When Al-doped, O-deficient tetragonal Hf₀.₅Zr₀.₅O₂ (P42/nmc) with Al on 6.25% of cation sites and compensating vacancies on 1.56% of O sites (on a (111) polar-phase template at +1% epitaxial strain, in its own energetically favored orientation, one Hf₁₅Zr₁₅Al₂O₆₃ quasirandom configuration) is calculated with r²SCAN+rVV10 (remark: the tetragonal cell is distorted, and is tetragonal only on average), the effective coordination number (ECN) of Al is 4.2, the mean interatomic distance from Al to its bonded neighbors is 1.846 angstrom, the effective coordination number (ECN) of Hf is 6.1, the mean interatomic distance from Hf to its bonded neighbors is 2.106 angstrom, the effective coordination number (ECN) of Zr is 6.6 and the mean interatomic distance from Zr to its bonded neighbors is 2.151 angstrom.

When wurtzite Al0.75Sc0.25N with Ti on 12.5% of the cation sites and compensating vacancies on 4.17% of the cation sites (stress-free, one quasi-random Al28Sc12Ti6N48 cell) is calculated with r²SCAN+rVV10, the effective coordination number (ECN) of Al is 4.0, the mean interatomic distance from Al to its bonded neighbors is 1.899 angstrom, the effective coordination number (ECN) of Ti is 4.0, the mean interatomic distance from Ti to its bonded neighbors is 1.953 angstrom, the effective coordination number (ECN) of Sc is 4.2 and the mean interatomic distance from Sc to its bonded neighbors is 2.096 angstrom.

We ran r²SCAN+rVV10 on Al-substituted polar orthorhombic ZrO₂ with Al on 6.25% of cation sites and 1.56% of the O sites vacant to compensate it ((111) epitaxial film, +1% biaxial strain, alloy modeled by one Zr₃₀Al₂O₆₃ SQS) and found that its effective coordination number (ECN) of Al is 5.0, its mean interatomic distance from Al to its bonded neighbors is 1.904 angstrom, its effective coordination number (ECN) of Zr is 6.5, its mean interatomic distance from Zr to its bonded neighbors is 2.139 angstrom, its effective coordination number (ECN) of O is 3.2 and its mean interatomic distance from O to its bonded neighbors is 2.121 angstrom.

When h-BN-like AlN with 8.33% B substitution on the cation sublattice, layers constrained to be planar (fully relaxed, single Al₄₄B₄N₄₈ SQS) is calculated with r²SCAN+rVV10, the effective coordination number (ECN) of Al is 4.3, the mean interatomic distance from Al to its bonded neighbors is 1.920 angstrom, the effective coordination number (ECN) of B is 3.0, the mean interatomic distance from B to its bonded neighbors is 1.553 angstrom, the effective coordination number (ECN) of N is 3.6 and the mean interatomic distance from N to its bonded neighbors is 1.839 angstrom.

When layered hexagonal phase of AlN containing calcium at 4.17% and zirconium at 4.17% of the cation sites, constrained to stay flat (fully relaxed, single Al₄₄Ca₂Zr₂N₄₈ SQS) is calculated with r²SCAN+rVV10, the effective coordination number (ECN) of Al is 4.6, the mean interatomic distance from Al to its bonded neighbors is 1.953 angstrom, the effective coordination number (ECN) of Ca is 5.0, the mean interatomic distance from Ca to its bonded neighbors is 2.212 angstrom, the effective coordination number (ECN) of Zr is 4.9 and the mean interatomic distance from Zr to its bonded neighbors is 2.097 angstrom.

We ran r²SCAN+rVV10 on (Zn, Si)-codoped w-AlN with Zn on 8.33% and Si on 8.33% of cation sites ((0001) epitaxial film, 0% biaxial strain, alloy modeled by one Al₄₀Zn₄Si₄N₄₈ SQS) and found that its effective coordination number (ECN) of Al is 3.9, its mean interatomic distance from Al to its bonded neighbors is 1.884 angstrom, its effective coordination number (ECN) of Zn is 4.0, its mean interatomic distance from Zn to its bonded neighbors is 2.011 angstrom, its effective coordination number (ECN) of Si is 3.9 and its mean interatomic distance from Si to its bonded neighbors is 1.779 angstrom.

When Mg/O co-doped Al₀.₆₇Sc₀.₃₃N (8.33% Mg on metal sites, 8.33% O on anion sites) constrained to the flat-layered hexagonal geometry (fully relaxed, single Al₂₈Sc₁₆Mg₄N₄₄O₄ SQS) is calculated with r²SCAN+rVV10, the effective coordination number (ECN) of Al is 4.5, the mean interatomic distance from Al to its bonded neighbors is 1.973 angstrom, the effective coordination number (ECN) of Sc is 4.8, the mean interatomic distance from Sc to its bonded neighbors is 2.102 angstrom, the effective coordination number (ECN) of Mg is 4.8 and the mean interatomic distance from Mg to its bonded neighbors is 2.097 angstrom.

When Gd-doped wurtzite Al₀.₈₃Sc₀.₁₇N with Gd on 8.33% of cation sites (fully relaxed, single Al₃₆Sc₈Gd₄N₄₈ SQS) is calculated with r²SCAN+rVV10, the effective coordination number (ECN) of Al is 4.0, the mean interatomic distance from Al to its bonded neighbors is 1.909 angstrom, the effective coordination number (ECN) of Gd is 4.1, the mean interatomic distance from Gd to its bonded neighbors is 2.221 angstrom, the effective coordination number (ECN) of Sc is 3.9 and the mean interatomic distance from Sc to its bonded neighbors is 2.076 angstrom.